With PBEsol, we obtain for Ti_W at the coincidence interface of tetragonal WSi2(110) with 3C-SiC(111) terminated by Si (solute coverage 1 atom per 0.71 nm², 4:9 coincidence cell, 0.2° rotation, SiC strained -1.7% and -2.5%) (remark: not checked against measurements; an idealized interface, with no sites tried inside the SiC) an impurity segregation energy at the most favourable site with respect to a substitutional lattice site in bulk WSi2 (negative = exothermic) of -0.27 eV.

Calculations on substitutional Ta on W sites at the (103)[010] symmetric tilt grain boundary of C11b-WSi2 (substituting for W on the boundary plane, one solute atom per 1.00 nm²) with r²SCAN (remark: not checked against measurements) yield a segregation energy relative to a substitutional site in bulk WSi2 (negative = favorable segregation) of -0.01 eV.